Calculated properties

Calculations on Sc₅PdAl₄ [P4/mmm] with PET-OMat-S (machine-learned potential) yield a V/N of 19.1 Å^3/atom.